Simulation summary

Within rev-vdW-DF2, Mo(NMe2)4 adsorbed on bare Mo(110) (coverage 0.89 per nm², intact) (remark: partly dissociated, with a bond stretched by over 18%) is found to have a shortest adsorbate Mo–surface Mo bond length of 2.58 Å. Mo(N(CH3)2)(NH3) adsorbed on Mo/N-terminated β-Mo2N(001) was studied in rev-vdW-DF2, where its shortest bond from adsorbate Mo to surface Mo equals 2.27 Å, its d(N_ads–Mo_surf), shortest equals 2.19 Å, its max. Mo-N bond length (adsorbate) equals 2.25 Å and its max. C-N bond length (adsorbate) equals 1.48 Å.